SiH₃Cl* → SiH₃* + Cl* over Si-terminated NiSi₂(111) in the presence of 7.8 CO per nm², surface cell area 1.15 nm² | rev-vdW-DF2 (remark: the layer has a lower arrangement that the search missed; the surface itself rearranges; counts from the reactant's rearranged layer; the top may be too high, as its layer is in a higher form than the reactant's; the layer is metastable) | Si-Cl distance in the transition state (breaking bond): 2.31 Å | magnitude of the transition state's imaginary frequency (rigid slab): 237 cm-1 | net Bader charge on the adsorbate in the transition state: -0.13 e | zero-point correction to the forward barrier: -0.03 eV
decomposition of surface-bound SiCl₂F to surface-bound SiClF and Cl on Si-terminated ZrSi₂(021) (c < a < b) | rev-vdW-DF2 (remark: the saddle has no imaginary mode on a rigid slab; the barrier may be too low, as DFT didn't follow the whole path) | Si-Cl distance in the transition state (breaking bond): 2.90 Å | net Bader charge on the adsorbate in the transition state: -0.82 e | zero-point correction to the forward barrier: -0.03 eV
SiH₃Cl* → SiH₃* + Cl* on Co/Si-terminated CoSi(100) with 8.5 Cl per nm² already adsorbed, surface cell area 1.17 nm² | rev-vdW-DF2 (remark: the saddle has no imaginary mode on a rigid slab; the layer rearranges into a higher form than its reference, and a lower one may exist) | Si-Cl distance in the transition state (breaking bond): 2.70 Å | net Bader charge on the adsorbate in the transition state: -0.19 e | zero-point correction to the forward barrier: 0.01 eV
decomposition of surface-bound SiH₃Cl to surface-bound SiH₃ and Cl on Si-terminated CoSi₂(111) bearing an Cl precoverage of 9.9 per nm², surface cell area 1.12 nm² | rev-vdW-DF2 (remark: the layer has a lower arrangement that the search missed; the saddle has no imaginary mode on a rigid slab; the layer rearranges into a higher form than its reference, and a lower one may exist; may include a further rebuilding of the surface; DFT didn't follow the whole path) | Si-Cl distance in the transition state (breaking bond): 3.08 Å | net Bader charge on the adsorbate in the transition state: -0.54 e | zero-point correction to the forward barrier: 0.04 eV
Si₂Cl₆* dissociation into SiCl₂SiCl₃* and Cl* on Si-terminated Mo₃Si(110) with 5.9 preadsorbed Br atoms per nm², surface cell area 1.35 nm² | rev-vdW-DF2 (remark: DFT didn't follow the whole path) | Si-Cl distance in the transition state (breaking bond): 2.32 Å | magnitude of the transition state's imaginary frequency (rigid slab): 96 cm-1 | net Bader charge on the adsorbate in the transition state: -0.29 e | zero-point correction to the forward barrier: -0.02 eV
the reaction SiCl4* → SiCl3* + Cl* on Ru/Si-terminated CsCl-type RuSi(110) precovered with 14.4 Si per nm², 0.97 nm² cell | rev-vdW-DF2 (remark: DFT didn't follow the whole path) | Si-Cl distance in the transition state (breaking bond): 2.19 Å | magnitude of the transition state's imaginary frequency (rigid slab): 7 cm-1 | net Bader charge on the adsorbate in the transition state: -0.47 e | zero-point correction to the forward barrier: -0.03 eV
bond scission step SiCl₄* → SiCl₃* + Cl* on the Ni/Si-terminated (111) facet of NiSi decorated with Ni adatoms at 7.8 nm⁻², surface cell area 1.16 nm² | rev-vdW-DF2 (remark: DFT didn't follow the whole path) | Si-Cl distance in the transition state (breaking bond): 2.10 Å | magnitude of the transition state's imaginary frequency (rigid slab): 89 cm-1 | net Bader charge on the adsorbate in the transition state: -0.12 e | zero-point correction to the forward barrier: -0.01 eV